Computed values

Task: estimate the r2SCAN+rVV10 result for orthorhombic C4H8ClLiO2 [#19].
Answer: electron density-of-states effective mass 2.0 m_e, NC (300 K) 7e+19 cm⁻³, energy separation to the next conduction band 0.00 eV, hole eff. mass 14 m_e, hole density-of-states effective mass 11 m_e and effective density of states in the valence band at room temperature 9.7e+20 cm⁻³

Q: What does r2SCAN+rVV10 give for trigonal TlCaBiI6 [#149]?
A: The electron density-of-states effective mass is 3.3 m_e, the NC (300 K) is 1.5e+20 cm⁻³, the energy separation to the next conduction band is 0.00 eV, the hole eff. mass is 1.6 m_e, the hole density-of-states effective mass is 1.8 m_e and the effective density of states in the valence band at room temperature is 6.3e+19 cm⁻³.

Q: What does r2SCAN meta-GGA give for NdCuOSe [P4/nmm]?
A: The electron density-of-states effective mass is 0.30 m_e, the NC (300 K) is 4.2e+18 cm⁻³, the energy separation to the next conduction band is 0.33 eV, the hole eff. mass is 0.96 m_e, the hole density-of-states effective mass is 2.3 m_e and the effective density of states in the valence band at room temperature is 9e+19 cm⁻³.

Task: estimate the r2SCAN+U result for hexagonal Na3Ce2(CO3)4F [#194].
Answer: electron density-of-states effective mass 14 m_e, NC (300 K) 1.3e+21 cm⁻³, E(next same-spin CB) − E(lowest CB) 0.00 eV, E_CBM(opposite spin) − E_CBM 0.89 eV, hole density-of-states effective mass 27 m_e and effective density of states in the valence band at room temperature 3.6e+21 cm⁻³

Q: What does r2SCAN meta-GGA give for Ba2CaO3 [P-3m1]?
A: The electron density-of-states effective mass is 1.3 m_e, the NC (300 K) is 3.6e+19 cm⁻³, the energy separation to the next conduction band is 1.62 eV, the hole eff. mass is 2.5 m_e, the hole density-of-states effective mass is 6.6 m_e and the effective density of states in the valence band at room temperature is 4.2e+20 cm⁻³.

Q: What does r2SCAN+rVV10 give for NaAuThTe3 [Cmcm]?
A: The electron density-of-states effective mass is 0.83 m_e, the NC (300 K) is 1.9e+19 cm⁻³, the energy separation to the next conduction band is 0.00 eV, the hole eff. mass is 0.58 m_e, the hole density-of-states effective mass is 1.9 m_e and the effective density of states in the valence band at room temperature is 6.7e+19 cm⁻³.

Q: What does r2SCAN+U give for monoclinic ordered Na2.5Li0.5NiCO7P [#6]?
A: The electron density-of-states effective mass is 24 m_e, the NC (300 K) is 2.9e+21 cm⁻³, the E(next same-spin CB) − E(lowest CB) is 0.33 eV, the hole eff. mass is 35 m_e, the hole density-of-states effective mass is 15 m_e and the effective density of states in the valence band at room temperature is 1.5e+21 cm⁻³.

Task: estimate the r2SCAN meta-GGA result for tetragonal Fr2KGa9 [#119].
Answer: electron density-of-states effective mass 0.50 m_e, NC (300 K) 8.9e+18 cm⁻³, energy separation to the next conduction band 0.51 eV, hole eff. mass 0.25 m_e, hole density-of-states effective mass 1.4 m_e and effective density of states in the valence band at room temperature 4e+19 cm⁻³

Task: estimate the r2SCAN+U result for monoclinic LuMnF7 [#11].
Answer: electron density-of-states effective mass 8.2 m_e, NC (300 K) 5.9e+20 cm⁻³, E(next same-spin CB) − E(lowest CB) 0.00 eV, hole eff. mass 14 m_e, hole density-of-states effective mass 9.4 m_e and effective density of states in the valence band at room temperature 7.2e+20 cm⁻³

Task: estimate the r2SCAN+U+rVV10 result for monoclinic CsNaMnCl4 [#11].
Answer: electron density-of-states effective mass 0.54 m_e, NC (300 K) 1e+19 cm⁻³, E(next same-spin CB) − E(lowest CB) 0.19 eV, hole eff. mass 2.5 m_e, hole density-of-states effective mass 7.8 m_e and effective density of states in the valence band at room temperature 5.5e+20 cm⁻³

Task: estimate the r2SCAN+rVV10 result for monoclinic Rb2BaZn2Se4 [#12].
Answer: electron density-of-states effective mass 0.26 m_e, NC (300 K) 3.3e+18 cm⁻³, energy separation to the next conduction band 0.49 eV, hole eff. mass 1.0 m_e, hole density-of-states effective mass 1.9 m_e and effective density of states in the valence band at room temperature 6.6e+19 cm⁻³

Q: What does r2SCAN+rVV10 give for monoclinic NaTl5Br6 [#12]?
A: The electron density-of-states effective mass is 0.79 m_e, the NC (300 K) is 1.7e+19 cm⁻³, the energy separation to the next conduction band is 0.92 eV, the hole eff. mass is 0.91 m_e, the hole density-of-states effective mass is 1.3 m_e and the effective density of states in the valence band at room temperature is 3.8e+19 cm⁻³.